compound; space group; system; theory; remark; result
the fourth transition state in the aqueous cleavage of the Si-O bond of Si(CF3)(OH)2-OSiH3 (a cluster model of a low-k film or a silane's monolayer) by water; -; "3 further explicit waters, in pure water, associative path; at this point: Si-O breaks"; B3LYP-D4/C-PCM; -; "r(Si–O_leaving) 2.305 Å; imaginary frequency magnitude 129 cm⁻¹"
amorphous-phase MgSiO3; -; reaction Mg-O + HCl → Mg-Cl + H-O of one molecule with one Mg-O bond, one bond picked for a low TS: Mg–O = 1.91 Å, attacked Mg CN 5 (O), leaving O with 1 Si and 2 Mg, angles to bond 88° and 170°, in the product; r2SCAN+rVV10; "a learned potential made the glass; other bonds change too; the molecule falls apart with no barrier; the attacked bond doesn't fully break"; "atoms-in-molecules (AIM) charge on the Mg undergoing attack 1.71 e; leaving O Bader charge -1.54 e; Bader charge of the chlorine from the molecule -0.83 e; Bader charge q(H) of the transferred atom 0.67 e"
Ge4Se3S; P-1; interstitial Ar, an ordered alloy; HSE06; "the guest may have taken a host atom's site; this charge state isn't settled"; "nearest-neighbour Ar–Se distance, charge state +2 2.89 Å; nearest-neighbour Ar–Ge distance, charge state 0 3.00 Å"
oxidative addition of Si2H6 at the Rh centre of Rh(Me-amd)(CO)2 in the gas phase to yield Rh(Me-amd)(SiH3)2(CO)2; -; Me-amd: N,N'-dimethylacetamidinate; ωB97M-V//ωB97X-D3(BJ); this method missed its lab check on activation energies; enthalpy of the singlet transition state relative to the separated reactants at 298 K 40.4 kJ mol⁻¹